4H-carborundum, Al dopant on a Si site complexed with a B dopant on a Si site, 4H polytype, charge -1, spin 1/2, on the hexagonal site of Si and the quasi-cubic site of Si, about Cs symmetry, nucleus: C with 3 Si at 1.86 Å, with the most spin; HSE06; smallest-magnitude principal value of the ¹³C hyperfine tensor 33.1 MHz; ¹³C hyperfine tensor eigenvalue with the second-largest absolute value 33.1 MHz; largest-magnitude principal component of the carbon-13 HFC tensor 199 MHz; core spin-polarisation contribution to the ¹³C Fermi contact term -63.5 MHz
cubic diamond (carbon), Sn–vacancy pair, charge 0, spin 1, about D3d symmetry, nucleus: C with 3 C at 1.51 Å and 1 Sn at 2.09 Å, with the most spin, mean of 6 alike; HSE06; smallest-magnitude principal value of the ¹³C hyperfine tensor 25.5 MHz; ¹³C hyperfine tensor eigenvalue with the second-largest absolute value 25.5 MHz; largest-magnitude principal component of the carbon-13 HFC tensor 69.7 MHz; core spin-polarisation contribution to the ¹³C Fermi contact term -17.1 MHz